Simulation summary

At the PET-OMat-S (machine-learned potential) level, wurtzite InSb (+1.8% shear strain between [1-100] and [0001]) shows a strain-induced change in total energy of 0.635 meV atom⁻¹ and a shear component of the stress tensor of 0.295 GPa. At the DFT-PBEsol level, BaSrScNbO₆ (space group Cm) (+0.5% biaxial strain in the (001) plane) shows a strain-induced change in total energy of 0.611 meV atom⁻¹ and a mean in-plane normal stress in the tension-positive convention of 1.459 GPa. According to DFT (r2SCAN), Ag₃SO₄F (space group P4̄3m) (-3% uniaxial strain along [110], other dimensions held) has a strain-induced change in total energy of 3.596 meV atom⁻¹ and a uniaxial stress (tension positive) of -2.896 GPa. According to DFT (r2SCAN), ZnTe (space group P6₄22) (+2.25% shear strain between [0001] and [1-100]) has a strain-induced change in total energy of 1.299 meV atom⁻¹ and a shear component of the stress tensor of 0.714 GPa. According to PET-OMat-S (machine-learned potential), La₂O₂Se (space group I4/mmm) (-0.5% biaxial strain in the (001) plane) has a strain-induced change in total energy of 0.607 meV atom⁻¹ and a mean in-plane normal stress in the tension-positive convention of -0.941 GPa. According to vdW-DF-cx, tetragonal SrC2 (space group I4/mmm) (+2.4% biaxial strain in the (110) plane) has a strain-induced change in total energy of 9.789 meV atom⁻¹ and a mean in-plane normal stress in the tension-positive convention of 3.272 GPa. At the DFT (r2SCAN) level, B₂PSb (space group R3m) (+1.5% biaxial strain in the (11-20) plane) shows a strain-induced change in total energy of 6.563 meV atom⁻¹ and a mean in-plane normal stress in the tension-positive convention of 4.691 GPa. According to DFT (r2SCAN), ordered Ga₀.₅Al₀.₅N (space group P4̄m2) (+0.8% biaxial strain in the (001) plane) has a strain-induced change in total energy of 1.115 meV atom⁻¹ and a mean in-plane normal stress in the tension-positive convention of 2.151 GPa. According to DFT-PBEsol, GaAlSSe2 (space group Cc) (-4.5% biaxial strain in the (001) plane, other dimensions held) has a strain-induced change in total energy of 30.70 meV atom⁻¹ and a mean in-plane normal stress in the tension-positive convention of -5.413 GPa. At the PBEsol+D3(BJ) level, Ga2AlAs3 (space group I-4m2) (+2% biaxial strain in the (001) plane) shows a strain-induced change in total energy of 6.000 meV atom⁻¹ and a mean in-plane normal stress in the tension-positive convention of 2.112 GPa. According to GFN1-xTB (tight binding), Ga₃BP₄ (space group P4̄m2) (+2.25% biaxial strain in the (001) plane, other dimensions held) has a strain-induced change in total energy of 11.08 meV atom⁻¹ and a mean in-plane normal stress in the tension-positive convention of 3.782 GPa. According to DFT-PBEsol, ZnAl₂Se₄ (space group I4̄2m) (-2% biaxial strain in the (110) plane) has a strain-induced change in total energy of 6.309 meV atom⁻¹ and a mean in-plane normal stress in the tension-positive convention of -2.233 GPa.